Computed values

| Crystal | System | Theory | Remark | Result |
|---|---|---|---|---|
| low-cristobalite SiO2(101) with 4.9 F per nm² | ligand transfer F* + BI3 → I* + BFI2, which hands I to a top Si atom (originally bonded to 3 O and 1 F), 1.63 nm² surface cell | r²SCAN+rVV10 | this method missed its lab check on barriers | E(TS) − E(adsorbed state) 1.47 eV; energy of the transition state relative to the isolated reactants 1.05 eV; reverse barrier height referenced to the adsorbed products 1.49 eV; maximum energy climb along the path through desorption, from any state to a later one 1.47 eV |
| (110) surface of germanium with every outermost atom terminated by a single hydrogen atom | etch step Br2(g) → Br (on a further Ge and a further Ge) + Br (on a further H), with the surface's Ge-Ge and Ge-H parted, which frees HBr (the first reaction of Br2 near the Ge-Ge back bond of (*Ge)(*GeH)2GeH), 1.36 nm² surface cell | HSE06-D3(BJ)//r²SCAN+rVV10 with a ωB97M-V cluster correction | r2SCAN+rVV10 missed its lab check on barriers; another bond may react more easily | E_act (adsorbed reactants → TS) 1.09 eV; E(TS) − E(separated reactants) 0.96 eV; backward barrier 1.39 eV |
| (110) surface of silicon with every outermost atom terminated by a single hydrogen atom | etch step (*Si)(*SiH)2Si• + F2(g) → (*Si)(*SiH)2SiF + F(g) (the dangling bond taking F from F2), 1.25 nm² surface cell | r²SCAN+rVV10 | this method missed its lab check on barriers; no saddle was found; semilocal DFT tends to lower or remove radicals' barriers | barrier height above the first point on the reaction path 0.00 eV |